{"compound": "YScCu2Te4", "space_group": "P2/m", "method": "optB88-vdW", "calculated minimum vertical band gap [eV]": 0.615}
{"compound": "Cu2YMg", "space_group": "P4/mmm, No. 123", "system": "fixed MgScCu2 cell", "method": "hybrid DFT (HSE06)", "DOS near EF (about ±0.2 eV) [states/eV per atom]": 0.456, "Fermi velocity averaged over the Fermi surface [10⁵ m/s]": 6.062}
{"compound": "Hg3Cd2STe4", "space_group": "Cm, No. 8", "system": "uniaxial strain ∥ [010]: -1.6%", "method": "DFT (r2SCAN)", "energy relative to the unstrained structure [meV per atom]": 1.084, "applied uniaxial stress (σ > 0 for tension) [GPa]": -0.652}
{"compound": "infinite-layer NiLaO2", "system": "ε_biax = -1.6% in the (001) plane", "method": "PET-OMat-S (machine-learned potential)", "energy relative to the unstrained structure [meV per atom]": 8.056, "average in-plane stress (σxx + σyy)/2 (tensile > 0) [GPa]": -6.204}
{"compound": "CdPb6STe6", "space_group": "R3m, No. 160", "method": "DFT (r2SCAN)", "remark": "without LO-TO splitting", "highest Γ-point phonon frequency [cm^-1]": 189}
{"compound": "NiWZr2", "space_group": "P4/mmm, No. 123", "method": "SevenNet-l3i5 (machine-learned potential)", "remark": "without LO-TO splitting", "highest Γ-point phonon frequency [cm^-1]": 182}
{"compound": "Bi3GaO", "space_group": "Pm-3m", "method": "DFT-PBEsol", "DOS near EF (about ±0.4 eV) [states/eV per atom]": 0.708, "maximum zone-centre phonon frequency ω_max of the modelled cell [cm^-1]": 256.1}
{"compound": "Zn2Cd3MgSe6", "space_group": "P3m1, No. 156", "method": "hybrid DFT (HSE06)", "wavenumber of the lowest-lying optical phonon at the Brillouin zone centre (negative if imaginary) [cm^-1]": 24.51}
{"compound": "AuSrBa2", "space_group": "P4/mmm, No. 123", "method": "BEEF-vdW", "average volume per atom [Å3/atom]": 46.2}
{"compound": "Ag2PbSiS3Se", "space_group": "P1, No. 1", "method": "HISS", "average volume per atom [Å3/atom]": 23.6}
{"compound": "NbAlO4", "space_group": "I-4m2, No. 119", "method": "DFT-PBEsol", "formation energy from the elements [eV/atom]": -2.83}
{"compound": "GaPd3Ba2", "space_group": "Pmm2, No. 25", "system": "fixed Ba2Au3Ga cell", "method": "hybrid DFT (HSE06)", "remark": "without LO-TO splitting", "highest Γ-point phonon frequency [cm^-1]": 168}